Calculated properties

Within r2SCAN+D3(BJ), an isolated sheet of YClBr2 in #12 (5 ML) is found to have a cleavage energy E_cl of 0.16 J/m².
Within r2SCAN+D3(BJ), an isolated sheet of CuZnBi in #63 (1-layer) is found to have a ΔE_f of 0.10 eV per atom.
Within DFT-PBEsol, a (001)-oriented film of Au6Cu5In (roughly 13 Å in thickness, corresponding to a {110} face of the cubic parent) is found to have a lattice parameter a of 4.473 Å, a unit cell dimension b of 6.067 Å, an average nearest-neighbor distance of 2.648 Å and a geometric thickness (center to center of the outermost atoms) of 11.18 Å.
Within DFT-HSE06, Sr3PtGa3Ge2(10-10) in #189 (slab thickness = 6.2 Å) (remark: doubtful: it includes the strain energy of another functional's geometry) is found to have a surface energy σ of 0.87 J/m².
Within DFT-HSE06, a neutral Cu-on-In antisite in Y3Cu2In3 in P31m (24-atom cell) is found to have a density of states within about 0.4 eV of the Fermi energy of 0.533 states/eV per atom.
The (100) surface of CaMgZn2Al in I-4m2 (8.4 Å film) was studied in DFT-HSE06 (remark: doubtful: it includes the strain energy of another functional's geometry), where its surface energy σ equals 0.93 J/m².
PuO in R-3m was studied in DFT-PBEsol, where its largest on-site spin moment equals 4.220 μ_B.
Within DFT-PBEsol, Ba2SrCaS4 in P2/m is found to have a transverse acoustic velocity v_T in polycrystalline form of 2.763 km/s and a Debye temperature from elastic wave velocities of 300.9 K.
Within DFT-PBEsol, the (100) surface of ScAgTe2O8 in Cmmm (10.1 Å film) is found to have a work function φ of 6.71 eV.
Within DFT-PBEsol, ordered CoSn0.5Ge0.5(001) in #14 (slab thickness = 5.4 Å) is found to have a density of states within about 0.2 eV of the Fermi energy of 1.010 states/eV per atom, a spin polarization near the Fermi level of -34.07 % and a largest on-site spin moment of 1.207 μ_B.
MoAl(100) in #129 (slab thickness = 4.8 Å) was studied in DFT-PBEsol, where its calculated E_gap equals 0.00 eV.
A tantalum substitutional on scandium (Ta_Sc) in ScTiMn4 in #216 (1 in every 4 substituted) was studied in WC, where its density of states within about 0.4 eV of the Fermi energy equals 1.176 states/eV per atom, its spin polarization near the Fermi level equals 30.47 %, its total magnetization of the cell equals 9.958 μ_B and its largest on-site spin moment equals 0.826 μ_B.
A neutral iridium monovacancy (V_Ir) (next to 1 Co and 11 Ir) in Ir8Co in #139 (27 atoms per supercell) was studied in DFT-PBEsol, where its density of states within about 0.4 eV of the Fermi energy equals 1.101 states/eV per atom, its spin polarization near the Fermi level equals -1.36 %, its total magnetization of the cell equals 1.033 μ_B and its largest on-site spin moment equals 0.936 μ_B.
Within HISS, Sc2NiGa(110) in #123 (slab thickness = 9.1 Å) is found to have a density of states within about 0.2 eV of the Fermi energy of 0.534 states/eV per atom.
Within DFT-r2SCAN, Y2Ni3Cu in #194 is found to have a lattice parameter a of 5.136 Å, a c-axis length of 8.132 Å, a volumetric mass density of 7.463 g cm⁻³, an average nearest-neighbor distance of 2.651 Å and a smallest interatomic separation of 2.509 Å.
A neutral aluminum monovacancy (V_Al) (12-fold site) in PtAl3 in #63 (32 atoms per supercell) was studied in DFT-r2SCAN, where its mean outward NN displacement Δr around the defect equals -0.028 Å and its maximum host-atom displacement equals 0.154 Å.